* Gd₃GaO₆ (No. 8): mBEEF (remark: doubtful: it includes the strain energy of another functional's geometry) ΔH_mix relative to Ga₂O₃ (C2/m) and Gd₂O₃ (C2/m) 112.0 meV atom⁻¹